Calculated properties

NaAuSe (P63/mmc, hexagonal) by HSE06 → calculated electronic band gap 0.0 eV
BaPdS3 (P63/mmc, hexagonal) by HSE06 → calculated electronic band gap 0.9 eV
CaSn2Se3 (P-3m1, trigonal) by HSE06 → calculated electronic band gap 0.8 eV
CClN (I4mm, tetragonal) by HSE06+D3 → mass density 1.378 g/cm3, mean nearest-neighbour distance 1.306 Å, unit-cell edge length a 5.118 Å, lattice constant c 5.654 Å, average first-shell bond length around the Cl site 1.605 Å
Si4CGe3 (P3m1, trigonal) by PBEsol → θ_D^el 454.8 K
MnNi2In3 (P4/mmm, tetragonal) by PBEsol → formation energy 0.0 eV atom⁻¹
C4H12F4O2Se2Sn2 (P-1), at 1 GPa by rVV10 → calculated electronic band gap 3.4 eV
Pb2FeMoO6 (I4/m, tetragonal) by PBEsol → atomic volume 12 Å^3/atom
LaZrNbO6 (P-31c, trigonal) by HSE06 → formation energy -3.3 eV atom⁻¹
thallium arsenic selenide (R3m, rhombohedral) by TPSS → calculated electronic band gap 0.6 eV [observed: band gap 1.3 eV]
Pb2Zn5S4Se3 (R3m, rhombohedral) by PBEsol → atomic volume 24 Å^3/atom
Ti4MoSi3 (Cmmm, orthorhombic) by LDA → electronic DOS in a window of about ±0.2 eV centered on the Fermi energy 0.907 states/eV per atom
Na2SnBrI3 (I4mm), at 3 GPa by vdW-DF-C09 → hole conductivity effective mass (directional harmonic mean) 0.056 m₀
WGaCl6 (F-43m, cubic) by SOGGA → electronic DOS in a window of about ±0.2 eV centered on the Fermi energy 0.836 states/eV per atom
trichromium dicarbide (P4/mbm, tetragonal), (110)-plane biaxial strain: +1.5% by PBEsol → electronic DOS in a window of about ±0.2 eV centered on the Fermi energy 0.948 states/eV per atom, energy difference ΔE with respect to the unstrained lattice 6.174 meV/atom, average of the two in-plane principal stresses (tension taken as positive) 8.008 GPa
OsIn3 (P42/mnm) by HSE06 → CBM effective mass 0.53 m₀